DFT results

formula & symmetry & case & theory & volume [Å³ per atom] \\
\hline
Hf3ScRbN5 & #160 & - & r2SCAN meta-GGA & 13.2 \\
Bi7MoO8(NO3)8 & Cm & - & r²SCAN+rVV10 & 12.6 \\
LaSr12Ba4AsS16 & #139 & spin-unpolarized & r²SCAN+rVV10 & 28.8 \\
La2NiPtO6 & P21/c & - & HSE06 hybrid DFT & 12.4 \\